r²SCAN run on Ag12CuAu in Cmmm finished: density of states N(E) averaged over approximately EF ± 0.4 eV = 0.253 states/eV per atom, mixing energy relative to Ag6Cu and Ag6Au in the I4/mmm structure = -0.940 meV/atom
PBEsol run on hafnium rhodium germanide HfRhGe in No. 157, Zn-on-Ge substitution (next to 3 Hf and 6 Rh), 1 of 9 replaced finished: density of states N(E) averaged over approximately EF ± 0.4 eV = 0.576 states/eV per atom
EV93 run on L12 CrPt3, In-on-Cr substitution, 1 of 8 replaced finished: density of states N(E) averaged over approximately EF ± 0.4 eV = 1.108 states/eV per atom, near-EF spin polarization = 52.76 %, highest spin magnetic moment among all atomic sites = 2.908 μ_B
WC run on Ba-Mg-La-Co compound BaMg2LaCo in No. 123, neutral vacant Mg site, simulation box of 30 atoms finished: density of states N(E) averaged over approximately EF ± 0.4 eV = 0.798 states/eV per atom
HSE06 run on Ti8C4N3O in No. 166, neutral vacant Ti site (next to 3 C and 3 N), simulation box of 32 atoms finished: density of states N(E) averaged over approximately EF ± 0.4 eV = 0.221 states/eV per atom
r²SCAN run on Sn3Te2S2 in No. 2, Bi-on-Te substitution, 1 of 10 replaced finished: density of states N(E) averaged over approximately EF ± 0.4 eV = 0.336 states/eV per atom
MN15-L run on NbMo3S3Se5 in Cm (remark: doubtful: the average over energy may be far from the value at the Fermi level itself, and can even change the other way) finished: density of states N(E) averaged over approximately EF ± 0.4 eV = 0.316 states/eV per atom
BEEF-vdW run on Sr2Zn4GeSi3 in No. 115, neutral antisite Si on the Zn sublattice (site 3 of 3), simulation box of 30 atoms finished: density of states N(E) averaged over approximately EF ± 0.4 eV = 0.210 states/eV per atom
MGGAC run on Co8Ge5Si3 in No. 146 finished: density of states N(E) averaged over approximately EF ± 0.4 eV = 0.522 states/eV per atom
r²SCAN run on indium aluminum sulfide InAlS2 in No. 140, neutral vacant S site, simulation box of 32 atoms finished: density of states N(E) averaged over approximately EF ± 0.4 eV = 0.080 states/eV per atom
PBEsol run on ScPt5Si in P4/mmm, neutral Pt interstitial, 28-atom cell finished: density of states N(E) averaged over approximately EF ± 0.4 eV = 0.421 states/eV per atom
v2-sregTM run on Pt-Al-Sn compound Pt5AlSn in No. 123, neutral antisite Pt on the Sn sublattice, simulation box of 28 atoms finished: density of states N(E) averaged over approximately EF ± 0.4 eV = 0.640 states/eV per atom
PBEsol run on Ag-Cu compound Ag5Cu3 in No. 25 finished: density of states N(E) averaged over approximately EF ± 0.4 eV = 0.275 states/eV per atom
PBEsol run on nickel platinum aluminum silicide Ni2Pt2AlSi7 in No. 42 finished: density of states N(E) averaged over approximately EF ± 0.4 eV = 0.211 states/eV per atom
LDA run on Ca3Pd9B2Ge in P-3m1 finished: density of states N(E) averaged over approximately EF ± 0.4 eV = 0.342 states/eV per atom
r²SCAN+SOC run on NbNi2Al in P4/mmm, Au substituting for Ni, 12.5% Au finished: density of states N(E) averaged over approximately EF ± 0.4 eV = 0.688 states/eV per atom
rVV10 run on Mg2InGa in P4/mmm finished: density of states N(E) averaged over approximately EF ± 0.4 eV = 0.391 states/eV per atom
HSE06 run on Li-Ir-Sn compound LiIrSn4 in No. 69 finished: density of states N(E) averaged over approximately EF ± 0.4 eV = 0.177 states/eV per atom
r²SCAN+D3(BJ)-ATM run on Mg-Pd-Ag compound Mg3Pd12Ag in No. 123, neutral vacant Pd site (site 2 of 5), simulation box of 32 atoms finished: density of states N(E) averaged over approximately EF ± 0.4 eV = 0.790 states/eV per atom
r²SCAN run on Rh-Cu-Al compound RhCuAl2 in No. 225, neutral vacant Rh site, simulation box of 32 atoms finished: density of states N(E) averaged over approximately EF ± 0.4 eV = 0.361 states/eV per atom
r²SCAN run on hafnium zirconium titanium nitride HfZr2TiN4 in No. 119, neutral vacant N site (next to 2 Hf, 1 Ti and 3 Zr), simulation box of 32 atoms finished: density of states N(E) averaged over approximately EF ± 0.4 eV = 0.373 states/eV per atom
optB88-vdW run on Pt2Ni2GeSi in P4mm, Pd substituting for Ni, 1 in 8 finished: density of states N(E) averaged over approximately EF ± 0.4 eV = 0.223 states/eV per atom
MS-B86bl run on Cr-Fe-Al compound CrFe2Al in No. 123, Ti-on-Cr substitution, 1 of 8 replaced (remark: doubtful: the cells may be in different spin or electronic states, so their differences needn't come from the stated change) finished: density of states N(E) averaged over approximately EF ± 0.4 eV = 0.557 states/eV per atom, near-EF spin polarization = 37.48 %, total spin magnetic moment of the cell = 3.025 μ_B, highest spin magnetic moment among all atomic sites = 1.634 μ_B
HSE06 run on scandium telluride Sc3Te4 in No. 65, neutral antisite Te on the Sc sublattice (site 2 of 2), simulation box of 28 atoms finished: density of states N(E) averaged over approximately EF ± 0.4 eV = 0.191 states/eV per atom